Q: What does LDA give for TiAl3O6 (space group R3) (on the lattice of YAl3O6)?
A: The magnetic moment is 0.10 μB/atom.

Task: estimate the PBE result for CeO (space group R3m) (remark: not the ground state).
Answer: magnetic moment 0.14 μB/atom

Q: What does r²SCAN give for LiGaV2O7 (space group C2)?
A: The magnetic moment is 0.00 μB/atom.

Q: What does r²SCAN give for Sr2MnTeO6 (space group I4/m) (remark: not the ground state)?
A: The magnetic moment is 0.50 μB/atom.